DFT results

With r²SCAN, we obtain for strontium hafnate (SrHfO3) [P4/mbm] an energy spacing of the two uppermost valence bands of 0.00 eV.

Calculations on Ba3Tm2O5Cl2 [I4/mmm] with r²SCAN yield an energy spacing of the two uppermost valence bands of 0.00 eV.

Calculations on Cs2CdPdCl6 [I4/mmm] with r²SCAN+rVV10 yield an energy spacing of the two uppermost valence bands of 0.66 eV.

Calculations on SrAs2O6 [P63/mcm] with r²SCAN yield an energy spacing of the two uppermost valence bands of 0.00 eV.

Calculations on C28H34N4O4 [P-1] with r²SCAN+rVV10 yield an energy spacing of the two uppermost valence bands of 0.30 eV.

With r²SCAN, we obtain for CuNbF6 [P-31c] an energy spacing of the two uppermost valence bands of 0.00 eV.

With r²SCAN+rVV10, we obtain for C22H32N4O4 [P-1] an energy spacing of the two uppermost valence bands of 0.06 eV.

With r²SCAN, we obtain for Sm2O2Te [I4/mmm] an energy spacing of the two uppermost valence bands of 1.10 eV.